Within ωB97X-D3(BJ), gaseous InH3(SMe2) (name: (dimethyl sulfide)trihydridoindium) is found to have a θ_max(H–In–S) of 99 deg.
Within r2SCAN, the point defect C_{O} in monoclinic hafnium oxide (defect charge -2, O site with CN = 4, host d(O–Hf) = 2.14–2.25 Å) (remark: such values missed their lab check) is found to have an O 1s initial-state CLS (binding-energy scale, perfect-crystal reference) of one atom at a distance of 3.3 Å from the defect centre of -0.51 eV, an O 1s initial-state CLS (binding-energy scale, perfect-crystal reference) of one atom at a distance of 3.5 Å from the defect centre of -0.46 eV, an O 1s initial-state CLS (binding-energy scale, perfect-crystal reference) of one atom at a distance of 3.6 Å from the defect centre of -0.35 eV, an O 1s initial-state CLS (binding-energy scale, perfect-crystal reference) of one atom at a distance of 4.1 Å from the defect centre of -0.54 eV and an O 1s initial-state CLS (binding-energy scale, perfect-crystal reference) of one atom at a distance of 4.3 Å from the defect centre of -0.63 eV.
Within PBEsol on HSE06 geometries, interstitial H (charge -1; 2.2 Å into the amorphous SiO2 from the Si0.75Ge0.25/SiO2 interface at the channel's upper face; nearest its centre are H at 0.0 Å, Si at 1.5 Å and O at 2.5 Å) in a stack of HfO2/SiO2 on Si0.75Ge0.25(001) strained to Si (remark: atoms' shifts narrowly missed their lab check; one small model of the interface; the alloy is an ordered stand-in; includes a wider rearrangement of the stack; atoms move off their sites) is found to have a change in initial-state Si 2p binding energy caused by the defect at one atom 1.5 Å from its centre of -0.36 eV, a defect-induced O 1s BE shift without final-state effects (mean of 3 atoms 2.5 Å from the defect center) of -0.04 eV, a change in initial-state O 1s binding energy caused by the defect at one atom 2.6 Å from its centre of 0.00 eV, an initial-state O 1s core-level shift (CLS) in binding energy due to the defect for a single atom at 3.1 Å from its centre (lower in value of 2 inequivalent sites there) of -0.13 eV, a defect-induced ΔEB(O 1s) (initial state, one atom 3.1 Å from the defect center, higher of 2 distinct values there) of 0.05 eV and a change in initial-state Si 2p binding energy caused by the defect at one atom 3.2 Å from its centre of -0.09 eV.
Nb grown pseudomorphically on Rh(110) (overlayer coverage Θ = 1 monolayer) was studied in r²SCAN+rVV10 (remark: the slab's magnetism may be an artefact), where its work function equals 3.92 eV, its shortest bond from the contact layer to a substrate Rh atom equals 2.65 Å, its Bader charge per atom in the first layer equals 0.83 e, its abs(ms) per atom in the topmost layer, Hirshfeld partitioning equals 0.69 μ_B and its top-layer εd relative to EF equals 0.36 eV.
Within r²SCAN-D4//ωB97X-D3(BJ), the gas-phase diatomic SCl dissociating to S + Cl (remark: not checked against measurements) is found to have a ΔE_diss(0 K) of 3.08 eV.
Within B2GP-PLYP-D3(BJ)//ωB97X-D3(BJ), the gas-phase dissociative ionization e⁻ + Ru(EtCp)Et(CO) → RuEt(CO) + EtCp⁺ + 2 e⁻ (remark: not checked against measurements; a ground state's spin is unsure) is found to have a thermochemical threshold at 0 K of 12.27 eV.
The reaction GeH4(g) + H* → GeH3* + H2(g) (exchange with a surface group; the molecule's Ge atom gives one of its own H atoms to the leaving group, and takes the surface's) at a surface Si atom on (110) face of silicon capped with hydrogen atoms (surface supercell of 1.25 nm²) was studied in r²SCAN+rVV10 (remark: not checked against measurements), where its ΔE‡ (from the adsorbed state) equals 2.07 eV, its ETS relative to separated reactants equals 1.92 eV, its reverse activation energy from the adsorbed products equals 2.17 eV and its overall reaction barrier, maximum energy rise from any state to a subsequent state, including product desorption equals 2.07 eV.
Within r²SCAN+rVV10, Ag adatom defect on a suspended 1T-SnS2 monolayer (remark: depends on the cell's size; a carrier spreads over the cell; such values missed their lab check) is found to have a charge-state transition level (1+/0) referenced to the VBM of 1.48 eV, a charge-state transition level (1+/0) under the CBM of 0.48 eV and a vacuum-aligned ε(+1/0) of -5.64 eV.